DFT results

* tetragonal Hf<sub>2</sub>ZrBa<sub>3</sub>O<sub>9</sub> [P4/mmm, tetragonal], on the lattice of Pb3ZrHf2O9: PBE0@PBE calculated energy gap 6.0 eV